DFT results

1. wurtzite GaN in No. 186, missing N atom (V_N), charge 0, spin 1/2, about Cs symmetry, nucleus: Ga with 3 N at 1.95 to 2.00 Å, 3.16 Å from the atom with the most spin, mean of 2 alike: r2SCAN on HSE06 geometries ⁶⁹Ga quadrupole coupling constant 24.4 MHz, Voronoi spin population of the atom 0.140 electrons